First-principles data

We ran rev-vdW-DF2 on N(ads) on the Ir (111) facet (nitrogen in the energetically favored site, area density 1.7 nm⁻²) and found that its vibrational frequency of N in the fixed host (lowest of three modes) is 464 cm⁻¹, its vibrational frequency of N in the fixed host (middle of three modes) is 466 cm⁻¹ and its vibrational frequency of N in the fixed host (highest of three modes) is 541 cm⁻¹.